{"formula": "Y8As3Te4S", "sg": "R-3m", "case": "neutral vacancy on the tellurium sublattice (site 1 of 2), 32-atom cell, chemical potentials of the pure elements", "xc": "MACE-MPA-0 (machine-learned potential)", "defect formation enthalpy ΔHf [eV]": 3.8}